Simulation summary

| crystal | functional | remark | dimerisation energy per dimer formed, with bound dimers negative [eV] |
|---|---|---|---|
| gaseous InI3 | RPBE//r²SCAN+rVV10 | only r2SCAN+rVV10 has a lab check's verdict | -0.48 |
| gaseous GaF(NMe2)2 | rev-vdW-DF2//r²SCAN+rVV10 | only r2SCAN+rVV10 has a lab check's verdict | -1.97 |